Calculated properties

crystal; space group; case; theory; remark; result
acetylacetone (enol) adsorbed on amorphous HfO2 with 6.7 OH per nm²; -; coverage 0.84 per nm², intact; r2SCAN+rVV10; one small patch, and a learned potential made the glass; "deformation energy of the surface 0.25 eV; deformation energy of the adsorbate 0.10 eV; interaction energy of the deformed adsorbate and surface -1.76 eV; nonlocal dispersion term of the adsorption energy -0.57 eV"
polar orthorhombic (Pca21) Hf0.5Zr0.5O2 with Ca on 6.25% of the cation sites and compensating vacancies on 3.12% of the O sites; -; (111) film at 0% biaxial strain, one quasi-random Hf15Zr15Ca2O62 cell; r2SCAN+rVV10; -; "effective coordination number of O 3.4; mean bond length of O 2.136 Å"
decomposition of chemisorbed or physisorbed SiH₃I to surface-bound SiH₂I and H on Si/Ti-terminated Ti₅Si₃(0001); -; -; r2SCAN+rVV10//rev-vdW-DF2; "not checked against measurements; run without spin, with rev-vdW-DF2's change with spin added; the program warned about an electronic state; an adsorbate has partly split"; reaction energy (each species adsorbed separately) -1.19 eV
Si; Fd3̄m, No. 227; interstitial oxygen atom at the Frank partial dislocation bounding an extrinsic stacking fault, Burgers vector 1/3⟨111⟩, line along ⟨110⟩, fault plane (111), core structure: 5/7 ring, with every atom fourfold, one defect per 15.4 Å of line; HSE06 on r2SCAN geometries; the same calculation in r2SCAN missed its lab check; binding energy to the dislocation (positive if they attract, charge 0) 1.40 eV
RuAl(110) (clean surface); -; "Si atom (in C6H15NSi; bonded to H and N, and to 2 Ru and Al of the surface) of reacted SiH3(NiPr2) (split into C6H15NSi (on Al and Ru) and 2 × H (on Ru)), coverage 1.00 per nm²"; r2SCAN ΔSCF on r2SCAN+rVV10 geometries; "not checked against measurements; other products may be lower"; "core-level Si 2p3/2 binding-energy shift (relative to Si bonded to 3 H and N in gaseous SiH3(NiPr2), after adding the adsorbate-free surface's work function) -1.90 eV; initial-state part of the Si 2p3/2 shift (relative to Si bonded to 3 H and N in gaseous SiH3(NiPr2), after adding the adsorbate-free surface's work function) 1.19 eV; final-state (screening) part of the Si 2p3/2 shift (relative to Si bonded to 3 H and N in gaseous SiH3(NiPr2), after adding the adsorbate-free surface's work function) -3.09 eV"
MgO; Fm3̄m, No. 225; carbon at the magnesium position (C_{Mg}), charge -2, 2 unpaired electrons, C relaxed off the site, like an interstitial beside a vacancy, no free-carrier scattering, 1e20 defects/cm³, 300 K, relaxation-time approximation; HSE06 (partly with r2SCAN force constants) + T-matrix and Boltzmann transport; "the same calculation in r2SCAN missed its lab check on dopants that give free carriers; the defect's scattering is probably a little low; leaves out scattering by the defect's spin or reorientation"; "phonon frequency (below which 50% of the heat is carried) 5.9 THz; phonon mean free path (below which 50% of the heat is carried) 22 nm"
third TS of OH⁻-induced Si–N bond scission in aqueous Si(NHSiH₃)₂F-NHSiH₃ (a molecular model of silicon nitride); -; "3 further explicit waters, etchant at 1 mol/L, associative path; at this point: Si-N breaks and H transfer"; B3LYP-D4/C-PCM; -; "Si-N distance (bond to the leaving group) 2.181 Å; magnitude of the imaginary frequency 741 cm-1"
amorphous InGaZnO4 (cooled at 270 K/ps); -; "O atom (bonded to 2 Ga and 1 Zn; 3.91 Å from the defect) at an O vacancy (charge +2; the missing O was bonded to 2 Ga and 1 Zn; nearest metals Ga at 2.1 Å, Ga at 2.7 Å, Zn at 2.7 Å, Ga at 3.4 Å and Zn at 3.9 Å)"; DFT-r2SCAN; "not checked against measurements; a learned potential made the glass; without the cell's charged background, about 0.2 eV higher per unit of positive charge; with the core hole its sign may differ"; "initial-state O 1s binding-energy shift (relative to its element's mean in the defect-free film) 0.14 eV; initial-state O 1s binding-energy shift (relative to the same atom without the defect) 0.51 eV"
gas-phase reaction InMe2(NiPr2) → InMe2 + NiPr2; -; -; a collision-limit estimate on PBE0-D3(BJ); not checked against measurements; "log10 of an upper bound on the high-pressure rate constant in s⁻¹ (200 °C) -6.8; log10 of an upper bound on the high-pressure rate constant in s⁻¹ (300 °C) -2.1; log10 of an upper bound on the high-pressure rate constant in s⁻¹ (400 °C) 1.2"
Ni₄Hf₃Ge₄; Immm, No. 71; r2SCAN structure, axes a < b < c; r2SCAN with spin–orbit coupling; -; mean Fermi velocity 3.62 ×10⁵ m/s
4H-SiC; P63mc; Pt on Si's site, on the hexagonal site of Si, net spin 0 μB at charge +2 and 1 μB at charge +1; DD-r2SCAN; such barriers missed their lab check, and real ones can be far lower; "classical capture barrier from the configuration-coordinate curves (hole capture at charge +1) 0.17 eV; Marcus capture barrier (hole capture at charge +1) 0.14 eV"
gas-phase reaction WBr → W + Br; -; -; a collision-limit estimate on CCSD(T)//PBE0-D3(BJ); "not checked against measurements; a ground state's spin is unsure"; "log10 of an upper bound on the high-pressure rate constant in s⁻¹ (200 °C) -23.5; log10 of an upper bound on the high-pressure rate constant in s⁻¹ (300 °C) -16.9; log10 of an upper bound on the high-pressure rate constant in s⁻¹ (400 °C) -12.3"